Computed values

Q: What does rev-vdW-DF2 give for CH3 on Ru(0001) with 1.3 cod nm⁻² preadsorbed (1.59 nm² cell, cod: 1,5-cyclooctadiene) (remark: this method missed its lab check on clean surfaces)?
A: The binding energy to the surface (negative if bound) is -2.23 eV.

Task: estimate the RPBE//rev-vdW-DF2 result for Sc(acac)3 adsorbed on Al/Sc-terminated Al3Sc(111) precovered with 15.3 Al per nm² (2.03 nm² cell, acac: acetylacetonate) (remark: the same calculation in rev-vdW-DF2 missed its lab check on clean surfaces; the surface itself rearranges; an adsorbed state may be short-lived).
Answer: binding energy to the surface (negative if bound) 0.47 eV

Q: What does r2SCAN+rVV10//rev-vdW-DF2 give for SiH2I2 adsorbed on Si-terminated MnP-type RhSi(011) (axes b < a < c) precovered with 4.4 CH2CHCH2 per nm² (1.58 nm² cell) (remark: the same calculation in rev-vdW-DF2 missed its lab check on clean surfaces)?
A: The binding energy to the surface (negative if bound) is -0.51 eV.

Task: estimate the RPBE//rev-vdW-DF2 result for atomic F adsorbed on Si-terminated PtSi(011) (axes b < a < c) precovered with 5.1 F per nm² (1.58 nm² cell) (remark: the same calculation in rev-vdW-DF2 missed its lab check on clean surfaces; the surface itself rearranges).
Answer: binding energy to the surface (negative if bound) -4.20 eV and ΔE_ads relative to the clean surface (positive = weaker adsorption) 1.10 eV

Q: What does RPBE//rev-vdW-DF2 give for CH2NCCH adsorbed on Al/Cu-terminated η2-CuAl(001) (axes b < c < a) (remark: the same calculation in rev-vdW-DF2 missed its lab check)?
A: The binding energy to the surface (negative if bound) is -2.59 eV and the formation energy relative to CH4(g), NH3(g) and H2(g) is 4.87 eV.

Task: estimate the r2SCAN+rVV10 result for CF4 on fluorinated bixbyite Y2O3(111) (3.1 bridging F/nm²) (coverage 0.52 per nm², intact) (remark: not checked against measurements).
Answer: ΔE_ads (negative means binding) -0.46 eV

Q: What does RPBE//rev-vdW-DF2 give for EtCpH adsorbed on Si-terminated NiSi2(111) precovered with 13.0 Si per nm² (1.15 nm² cell, EtCpH: 1-ethylcyclopentadiene) (remark: the same calculation in rev-vdW-DF2 missed its lab check on clean surfaces; the surface itself rearranges)?
A: The binding energy to the surface (negative if bound) is -0.20 eV and the ΔE_ads relative to the clean surface (positive = weaker adsorption) is 0.01 eV.

Q: What does rev-vdW-DF2//r2SCAN+rVV10 give for acetylacetone (enol) adsorbed on α-quartz SiO2(0001) with 9.7 F per nm² (coverage 0.70 per nm², intact) (remark: not checked against measurements)?
A: The ΔE_ads (negative means binding) is -0.33 eV.

Task: estimate the r2SCAN+rVV10//rev-vdW-DF2 result for atomic Cl adsorbed on Si-terminated IrSi(011) (axes b < a < c) precovered with 10.2 P per nm² (1.57 nm² cell) (remark: the same calculation in rev-vdW-DF2 missed its lab check on clean surfaces; the surface itself rearranges; the layer rearranges into a higher form than its reference, and a lower one may exist; an adsorbed state may be short-lived).
Answer: binding energy to the surface (negative if bound) -2.60 eV and ΔE_ads relative to the clean surface (positive = weaker adsorption) 1.20 eV

Task: estimate the rev-vdW-DF2 result for Al(CH3)2Cl adsorbed on Al/Co-terminated CoAl(110) precovered with 6.6 CO per nm² (0.91 nm² cell) (remark: this method missed its lab check on clean surfaces).
Answer: binding energy to the surface (negative if bound) -1.03 eV

Task: estimate the ωB97M-V//r2SCAN+rVV10 result for hexafluoroacetylacetone (enol) adsorbed on GaN(0001), with OH on three in four of the top Ga atoms and H2O on the rest (coverage 0.95 per nm², intact) (remark: not checked against measurements; the slab has an unscreened polarization field; the surface is metastable, as it has a lower form; at best metastable, as a reacted form is lower in r2SCAN+rVV10).
Answer: ΔE_ads (negative means binding) -0.74 eV

Q: What does ωB97M-V//r2SCAN+rVV10 give for acetic acid adsorbed on chlorinated α-Al2O3(0001), with 5.1 terminal Cl and 5.1 bridging OH per nm² (coverage 0.73 per nm², intact) (remark: not checked against measurements)?
A: The ΔE_ads (negative means binding) is -1.15 eV.

Task: estimate the RPBE-D3//r2SCAN+rVV10 result for OH adsorbed on hydroxylated MgO(111), with 13.1 bridging OH per nm² (coverage 1.09 per nm², intact) (remark: not checked against measurements; the gap nearly closes, so it's sensitive to the cell and method).
Answer: ΔE_ads (negative means binding) -0.96 eV

Task: estimate the HSE06-D3//r2SCAN+rVV10 result for WF6 adsorbed on Ge(111), with one H on each top Ge atom (coverage 0.80 per nm², intact) (remark: not checked against measurements; the program warned about an electronic state; the gap nearly closes, so it's sensitive to the cell and method).
Answer: ΔE_ads (negative means binding) -0.30 eV

Q: What does RPBE-D3//r2SCAN+rVV10 give for Zr(NMe2)4 adsorbed on bare GaAs(110) (coverage 0.74 per nm², intact) (remark: the same calculation in r2SCAN+rVV10 missed its lab check)?
A: The ΔE_ads (negative means binding) is -1.48 eV.

Task: estimate the r2SCAN+rVV10 result for O3 adsorbed on bare diamond(100), with symmetric dimers (2×1) (coverage 0.99 per nm², intact) (remark: this method missed its lab check; a lower magnetic state wasn't used).
Answer: ΔE_ads (negative means binding) -5.07 eV

Task: estimate the rev-vdW-DF2 result for HBr adsorbed on Mo(321) precovered with 7.2 Br per nm² (1.11 nm² cell) (remark: this method missed its lab check on clean surfaces).
Answer: binding energy to the surface (negative if bound) -0.29 eV and ΔE_ads relative to the clean surface (positive = weaker adsorption) 0.31 eV

Q: What does optB88-vdW//rev-vdW-DF2 give for CH3NCH2 adsorbed on Al-terminated Al3Ta(110) precovered with 8.6 O per nm² (1.4 nm² cell) (remark: the same calculation in rev-vdW-DF2 missed its lab check on clean surfaces; the surface itself rearranges; the layer has a lower arrangement that the search missed; the search may have missed a lower arrangement of the layer)?
A: The binding energy to the surface (negative if bound) is -2.24 eV.

Q: What does RPBE-D3//r2SCAN+rVV10 give for Cr(CO)6 adsorbed on the clean m-ZrO2(-111) surface (coverage 0.75 per nm², intact) (remark: not checked against measurements)?
A: The ΔE_ads (negative means binding) is -0.59 eV.

Q: What does r2SCAN+rVV10 give for SiH3(NiPr2)/hydroxylated β-Ga2O3(010) with terminal and bridging OH coverages of 5.8 and 5.8 nm⁻² respectively (coverage 0.73 per nm², intact) (remark: not checked against measurements)?
A: The ΔE_ads (negative means binding) is -0.90 eV.

Q: What does RPBE//rev-vdW-DF2 give for atomic chlorine on the Ni-terminated (100) surface of δ-Ni2Si (lattice axes b < a < c), precovered with 5.7 I atoms per nm² (1.05 nm² cell) (remark: the same calculation in rev-vdW-DF2 missed its lab check on clean surfaces)?
A: The binding energy to the surface (negative if bound) is -2.27 eV and the ΔE_ads relative to the clean surface (positive = weaker adsorption) is 0.81 eV.

Task: estimate the rev-vdW-DF2//r2SCAN+rVV10 result for RuCp2 adsorbed on 4H-SiC(000-1), with one H on each top C atom (coverage 1.02 per nm², intact) (remark: not checked against measurements).
Answer: ΔE_ads (negative means binding) -0.43 eV

Q: What does r2SCAN+rVV10//rev-vdW-DF2 give for the Rh(C2H4)2(acac) adsorbate on Rh(100) (acac: acetylacetonate) (remark: the same calculation in rev-vdW-DF2 missed its lab check)?
A: The binding energy to the surface (negative if bound) is -3.74 eV and the formation energy referenced to solid Rh and gas-phase CH4, H2O and H2 is 7.40 eV.

Q: What does rev-vdW-DF2 give for atomic F adsorbed on Ru/Si-terminated CsCl-type RuSi(110) precovered with 14.4 Si per nm² (0.97 nm² cell) (remark: this method missed its lab check on clean surfaces; the surface itself rearranges)?
A: The binding energy to the surface (negative if bound) is -5.28 eV and the ΔE_ads relative to the clean surface (positive = weaker adsorption) is -0.58 eV.

Task: estimate the ωB97M-V//r2SCAN+rVV10 result for Si2H6 adsorbed on Si0.5Ge0.5(100), with OH on each dimer's Si and H on its Ge, on alternate sides of the row (coverage 0.82 per nm², intact) (remark: not checked against measurements; one random arrangement of the alloy; at best metastable, as a reacted form is lower in r2SCAN+rVV10).
Answer: ΔE_ads (negative means binding) -0.57 eV

Q: What does optB88-vdW//rev-vdW-DF2 give for Mo(PF3)6 adsorbed on Si-terminated tetragonal MoSi2(112) precovered with 19.4 Mo per nm² (1.65 nm² cell) (remark: the same calculation in rev-vdW-DF2 missed its lab check on clean surfaces)?
A: The binding energy to the surface (negative if bound) is -1.00 eV.

Task: estimate the optB88-vdW//rev-vdW-DF2 result for SiH3CH3 on Ni/Si-terminated NiSi(111) with 0.6 iPr-dad nm⁻² preadsorbed (1.54 nm² cell, iPr-dad: 1,4-diisopropyl-1,4-diazabutadiene) (remark: the same calculation in rev-vdW-DF2 missed its lab check on clean surfaces; an adsorbed state may be short-lived).
Answer: binding energy to the surface (negative if bound) -0.46 eV

Task: estimate the optB88-vdW//rev-vdW-DF2 result for Si2Cl6 adsorbed on Si-terminated C54-TiSi2(111) precovered with 8.8 Si per nm² (1.36 nm² cell) (remark: the same calculation in rev-vdW-DF2 missed its lab check on clean surfaces).
Answer: binding energy to the surface (negative if bound) -0.72 eV and ΔE_ads relative to the clean surface (positive = weaker adsorption) -0.07 eV

Task: estimate the HSE06-D3//r2SCAN+rVV10 result for XeF2/wz-ZnO(10-10) (clean) (coverage 0.75 per nm², intact) (remark: not checked against measurements; at best metastable, as a reacted form is lower in r2SCAN+rVV10).
Answer: ΔE_ads (negative means binding) -0.80 eV

Q: What does r2SCAN+rVV10 give for MoCl5 adsorbed on bare hexagonal La2O3(0001) (coverage 0.83 per nm², intact) (remark: not checked against measurements)?
A: The ΔE_ads (negative means binding) is -3.62 eV.

Q: What does RPBE//rev-vdW-DF2 give for adsorbed SiH2I2 on the silicon-terminated (10-12) surface of TaSi2 already bearing 3.9 N(CH3)2 per square nanometer (1.53 nm² cell) (remark: the same calculation in rev-vdW-DF2 missed its lab check on clean surfaces; an adsorbed state may be short-lived; it may split as it lands)?
A: The binding energy to the surface (negative if bound) is 0.27 eV.

Q: What does rev-vdW-DF2 give for Ir(hfac)(CO)2 adsorbed on Ir(211) precovered with 2.2 Si per nm² (1.82 nm² cell, hfac: hexafluoroacetylacetonate) (remark: this method missed its lab check on clean surfaces)?
A: The binding energy to the surface (negative if bound) is -3.42 eV.